Computed values

| Formula | Space group | Functional | Reflectivity for light of wavelength 450 nm [%] | Reflectivity for light of wavelength 550 nm [%] | Reflectivity for light of wavelength 633 nm [%] | Reflectivity for light of wavelength 650 nm [%] |
|---|---|---|---|---|---|---|
| La2RhCu2 | C2/m | r²SCAN | 48 | 53 | 54 | 54 |
| Ni2InSi | P6_3/mmc | r²SCAN | 38 | 53 | 58 | 56 |
| Ti4Co3Ni | R-3m | r²SCAN | 52 | 45 | 45 | 46 |
| La3TiSb5 | P6_3/mcm | r2SCAN+rVV10 | 48 | 46 | 50 | 50 |
| ScPdZn3 | Pm-3m | r²SCAN | 40 | 51 | 66 | 68 |
| NaCl-type ThN | - | r²SCAN | 14 | 58 | 67 | 67 |
| Pd8Ga2Te | Immm | r²SCAN | 55 | 61 | 61 | 61 |
| Ca2Pt4GaGe3 | P-4m2 | r²SCAN | 48 | 61 | 67 | 66 |
| Y2Ru5InB2 | P4/mbm | r²SCAN | 43 | 38 | 50 | 53 |
| bcc Dy | - | r²SCAN | 49 | 46 | 44 | 44 |
| TaCoAl2 | P4/mmm | r²SCAN | 50 | 49 | 53 | 53 |
| SrNi4GeP2 | P4/mmm | r²SCAN | 44 | 58 | 61 | 61 |
| Ag3GeF6 | Pnnm | r²SCAN | 17 | 12 | 8 | 8 |
| Ca3ZnAl | Cmcm | r²SCAN | 49 | 55 | 66 | 68 |
| Sr3YAl8 | R3m | r²SCAN | 58 | 56 | 57 | 57 |
| NiIrSi2 | Pmm2 | r²SCAN | 48 | 50 | 44 | 44 |
| Sc2Co | I4/mcm | r²SCAN | 50 | 53 | 55 | 55 |
| Li4Y3ThS8 | R-3m | r²SCAN | 18 | 15 | 11 | 11 |
| TiTaWIr | F-43m | r²SCAN | 59 | 63 | 67 | 65 |
| La2RuAuN | P4/mmm | r²SCAN | 48 | 59 | 60 | 60 |
| Hf5TiC6 | C2/m | r²SCAN | 39 | 43 | 45 | 46 |
| WC-type HfS | P-6m2 | r²SCAN | 44 | 48 | 51 | 50 |
| Y2Bi2O | C2/m | r2SCAN+rVV10 | 40 | 41 | 40 | 40 |
| LiDySn | P6_3mc | r²SCAN | 38 | 49 | 53 | 53 |